Calculated properties

We ran HSE06 + a hydrogenic model with r2SCAN's band mass on silver at an interstitial site (Ag_i) in alpha-Bi2Se3 (remark: a lower state may be missing; spin-orbit coupling matters here, and is left out; less sure for a partly filled d or f shell; this method missed its lab check) and found that its transition level ε(1+/0) measured from the VBM is 0.84 eV and its transition level ε(1+/0) measured down from the CBM is 0.00 eV.
When a Ga atom (bonded to 5 O at 1.85 to 2.01 Å) in amorphous In-Ga-Zn-O (In:Ga:Zn = 3:1:1) (quenched structure 8, no defects) is calculated with HSE06 on r2SCAN geometries (remark: such values missed their lab check; a learned potential made the glass; the sign means little, as η is near 1), the ⁷¹Ga quadrupolar coupling constant C_Q is 23.1 MHz.
When a surface Ni atom (bonded to 4 Si, and to N and Ta of the adsorbate; 0.4 Å above the adsorbate-free surface's top heavy atom) beside reacted Ta(NMe2)5 (split into C8H24N4Ta (on Ni and Si) and C2H6N (on Ni and Si)) on clean NiSi(010) (Pnma setting, b the shortest axis) (surface coverage 0.44 nm⁻²) is calculated with r2SCAN on r2SCAN+rVV10 geometries (remark: the thin slab distorts; the surface is metastable, as it has a lower form; other products may be lower), the Bader charge on Ni in the ground state is -0.31 e and the Ni Bader charge (core-hole state, incl. hole charge) is 0.04 e.
When the band of the rock of SH2 bonded to Zn (mixed with the wag of SH2 bonded to Zn; 3 modes per cell) at the reacting site before the step S-H* + SiMe3(NMe2) → S-SiMe3* + HNMe2 on ZB ZnS(110) at a coverage of 1 H2S per top-layer Zn (2/3 as H2S*, 1/3 as SH* + H*) (computational cell 1.2 nm² in area) is calculated with DFT-PBEsol (remark: not checked against measurements; rough, from few k-points), the IR band intensity per simulation cell (sum over both field directions parallel to the surface) is 65 km/mol.